Pd2ZrMg in Fm-3m, cubic | r²SCAN | K0 132 GPa
Sc2MgSe4 in I-4, tetragonal | GGA-PBEsol | K0 22 GPa
Co5WCr2 in Cmmm, orthorhombic | SevenNet-0 (machine-learned potential) | K0 209 GPa
Ti4MgN5 in Immm, orthorhombic | r²SCAN | K0 268 GPa
InLuSr2Te4 in P2/m, monoclinic, lattice parameters set to Sr2LaInTe4 values | PET-OMat-S (machine-learned potential) | K0 26 GPa
Ni3CoCa2 in C2/m, monoclinic | GGA-PBEsol | K0 101 GPa
Zn3NiTi8 in P4/mmm, tetragonal | PET-OMat-S (machine-learned potential) | K0 110 GPa
NbHf4N4 in I4/m, tetragonal | PET-MAD-S 1.6 (machine-learned potential) | K0 216 GPa